First-principles data

1. 4H-SiC, complex of a C-on-Si antisite and a substitutional vanadium impurity at the Si site, 4H polytype, charge state +1, point group Cs: r²SCAN (remark: the defect has a further local mode, which wasn't calculated) ⟨d(C–C)⟩ over 4 C neighbors of the defect C 1.669 Å, total spin magnetic moment 0 μB